With rev-vdW-DF2, we obtain for CH2CHCH2(a) → CH2CCH2(a) + H(a) on the Mo(321) facet (remark: not checked against measurements) a ΔE_rxn (species adsorbed separately) of -0.14 eV.